Computed values

We ran PBEsol+D3 on KLi2As (Pmmn) and found that its cell volume per atom is 22.0 Å^3/atom. When Sc3RhNi2 (P4/mmm) is calculated with MACE-MPA-0 (machine-learned potential), the cell volume per atom is 16.3 Å^3/atom.